r2SCAN meta-GGA predicts that CsAuO (space group Cmcm) has a calculated bandgap energy of 1.78 eV.
GW (G0W0 from PBE) predicts that YBiO$_{2}$Cl$_{2}$ (space group P4mm) (1/1 SL) has a calculated bandgap energy of 4.14 eV.
SCAN predicts that rhodium germanide (space group Pnma) has a calculated bandgap energy of 0.00 eV. As measured, it has a band gap of 0 eV (B31 (MnP type), a metal, no gap).
GW (G0W0 from PBEsol) predicts that zinc-blende aluminum arsenide has a calculated bandgap energy of 1.98 eV. Measurements on it find a band gap of 2.13 eV (zincblende, 300 K).
HSE06@PBE predicts that ZnCdTe$_{2}$ (space group P3m1) (3/3 SL) has a calculated bandgap energy of 1.36 eV.
HSE06@PBE gives ferroelectric lithium niobate (space group R3c) a calculated bandgap energy of 5.45 eV. When it is measured, the optical gap is 3.78 eV (single crystal, indirect, non-reduced crystal, optical absorption).
PBE0@PBE gives a sheet of InS (two layers, parallel, S over S) a calculated bandgap energy of 2.98 eV.
HSE06@PBE gives sodium germanate (space group Cmc2$_{1}$) a calculated bandgap energy of 5.06 eV.